Q: What does r2SCAN+D3(BJ) give for Au2ClF3 in C2, monoclinic?
A: The shortest distance from F to its first shell of neighbours is 2.074 Å and the longest distance from F to its first shell of neighbours is 2.153 Å.

Q: What does HSE06 give for Rb2SnH5F in I4mm, tetragonal (remark: doubtful: two programs disagree under PBEsol)?
A: The shortest distance from F to its first shell of neighbours is 2.178 Å and the longest distance from F to its first shell of neighbours is 2.178 Å.

Task: estimate the HSE06 result for KBe2F5 in C2.
Answer: shortest distance from F to its first shell of neighbours 1.490 Å and longest distance from F to its first shell of neighbours 1.573 Å